Computed values

an optimally tuned hybrid (PBE-based, with a spin-orbit correction) gives beta-sodium gallate a calculated excess of the least direct gap over the band gap, by the optimally tuned hybrid of 0.00 eV.
an optimally tuned hybrid (PBE-based, with a spin-orbit correction) gives tetragonal Ga3AlP4 in I-42m a calculated excess of the least direct gap over the band gap, by the optimally tuned hybrid of 0.02 eV.
an optimally tuned hybrid (PBE-based, with a spin-orbit correction) predicts that ZrNF in P21/c has a calculated excess of the least direct gap over the band gap, by the optimally tuned hybrid of 0.45 eV.
an optimally tuned hybrid (PBE-based, with a spin-orbit correction) predicts that tetragonal CuAl3As2Se2 in P-4m2 has a calculated excess of the least direct gap over the band gap, by the optimally tuned hybrid of 0.00 eV.
an optimally tuned hybrid (PBE-based, with a spin-orbit correction) predicts that triclinic barium pyrovanadate (Ba2V2O7) in P-1 has a calculated excess of the least direct gap over the band gap, by the optimally tuned hybrid of 0.02 eV.
an optimally tuned hybrid (PBE-based, with a spin-orbit correction) gives orthorhombic MgZn4O5 in Cmc21 a calculated excess of the least direct gap over the band gap, by the optimally tuned hybrid of 0.00 eV.
an optimally tuned hybrid (PBE-based, with a spin-orbit correction) predicts that tetragonal SrCu2O2 in I41/amd has a calculated excess of the least direct gap over the band gap, by the optimally tuned hybrid of 0.00 eV.
an optimally tuned hybrid (PBE-based, with a spin-orbit correction) gives BiScO3 in C2/c a calculated excess of the least direct gap over the band gap, by the optimally tuned hybrid of 0.16 eV.